With SevenNet-l3i5 (machine-learned potential), we obtain for ordered Mg<sub>0.5</sub>Zn<sub>0.5</sub>SnO<sub>3</sub> [R3, No. 146] a formation energy per atom of -1.80 eV atom⁻¹.
Calculations on a thin film exposing the (111) face of dirubidium sulfide (roughly 9 Å in thickness, outermost Rb sites occupied by Na) with r2SCAN meta-GGA yield an E<sub>vac</sub> − E<sub>VBM</sub> of 4.29 eV.
Calculations on a neutral germanium-on-silicon antisite defect (next to 2 Ge and 2 Si) in GeSi<sub>2</sub> [C2/m, No. 12] (-3% equibiaxial strain in (001) ∥ cubic {311}, supercell size: 36 atoms, μ at the Ge-rich limit) with GGA-PBEsol yield a formation energy of 0.13 eV.
Calculations on Si substituting for Al in 2H-AuAlO2 [P63/mmc] (1 in 8) with GGA-PBE yield a calculated HOMO-LUMO energy gap ΔE<sub>HL</sub> of 0.000 eV.
Calculations on the (11-20) surface of ordered Ga<sub>0.5</sub>Al<sub>0.5</sub>As<sub>0.5</sub>Sb<sub>0.5</sub> [R3m, No. 160] (slab thickness = 6.3 Å) with GGA-PBEsol (remark: doubtful) yield an electron work function of 4.93 eV.
Calculations on a neutral Ag vacancy in delafossite AgInO2 [R-3m] (28-atom cell) with PBE+D4 yield a M<sub>tot</sub> per cell of 1 Bohr magnetons and a max. atomic spin moment m<sub>s</sub> of 0.091 Bohr magnetons.
With DFT-LDA, we obtain for CoNi5Cu2 [Pm] (remark: doubtful: it includes the strain energy of another functional's geometry) a formation energy referenced to the R-3m phases of Ni<sub>3</sub>Cu and Co<sub>3</sub>Cu of 5.215 meV/atom.
Calculations on ordered K<sub>2</sub>AgSb<sub>0.5</sub>As<sub>0.5</sub> [Amm2, No. 38] with GGA-PBEsol (remark: doubtful: it includes the strain energy of another functional's geometry) yield a formation energy per atom of -0.36 eV atom⁻¹.
With GGA-PBE, we obtain for a substitutional zinc impurity at the silicon site (site 2 of 3) in ordered PtGe<sub>0.25</sub>Si<sub>0.75</sub> [Pm, No. 6] (1 out of 12) a N(E) within ~0.4 eV of E<sub>F</sub> of 0.245 states/eV per atom.
Calculations on a silver substitutional on magnesium in Mg2Cs2Br3I3 [P-6m2] (sublattice concentration 1/6) with DFT-LDA yield a calculated maximum gap around the Fermi energy of 3.103 eV and a calculated HOMO-LUMO energy gap ΔE<sub>HL</sub> of 0.000 eV.
Calculations on SnPb<sub>3</sub>I<sub>8</sub> [P-3m1, No. 164] with PBE+D3(BJ) yield a static dielectric constant of 18.0.
With GGA-PBEsol, we obtain for a neutral Se vacancy (site 4 of 4) in ZrVSe4 [Pc] (24-atom cell) a N(E) within ~0.4 eV of E<sub>F</sub> of 0.387 states/eV per atom, a spin polarisation in the vicinity of the Fermi level of 83.09 %, a M<sub>tot</sub> per cell of 6 Bohr magnetons and a max. atomic spin moment m<sub>s</sub> of 1.497 Bohr magnetons.